Q: What does DFT (r2SCAN) give for tetragonal Ba2Pd3Ga4Sn (space group P-4m2)?
A: The per-atom electron population of the occupied Ga(4p) states is 2.2, the barycentre of the filled part of the Ga 4p band referenced to the Fermi energy is -2.70 eV, the per-atom electron population of the occupied Sn(5s) states is 1.3, the barycentre of the filled part of the Sn 5s band referenced to the Fermi energy is -7.62 eV, the per-atom electron population of the occupied Sn(5p) states is 2.8 and the barycentre of the filled part of the Sn 5p band referenced to the Fermi energy is -3.31 eV.

Q: What does r2SCAN+rVV10 give for rhombohedral ordered Hf0.75Zr0.25Se2 (space group R-3m)?
A: The per-atom electron population of the occupied Hf(5d) states is 2.7, the per-atom electron population of the occupied Zr(4d) states is 2.6, the per-atom electron population of the occupied Se(4p) states is 4.5 and the band center ε_4p − E_VBM of occupied Se states is -2.56 eV.